DFT results

Task: estimate the LDA result for a Li2MnCoAs2(001) slab (space group P-4m2, No. 115) (thickness t = 12.4 Å) (remark: doubtful).
Answer: E_vac − EF 3.17 eV

Task: estimate the PBEsol result for a Ta2BP(11-20) slab (space group R-3m, No. 166) (thickness t = 8.3 Å).
Answer: E_vac − EF 4.48 eV

Task: estimate the AM05 result for a Rh3Te4(001) slab (space group C2/m, No. 12) (thickness t = 5.9 Å).
Answer: D(E) averaged from about 0.2 eV below to about 0.2 eV above EF 0.876 states/eV per atom

Q: What does PBEsol give for neutral Cr on the W site (CrW) (next to 4 C and 2 N) in CrW3C2N2 (space group Fmm2, No. 42) (24-atom supercell, -2.4% in-plane biaxial strain, (001)-oriented in the ordered crystal's frame, pure-element reservoirs)?
A: The E_f is -0.17 eV.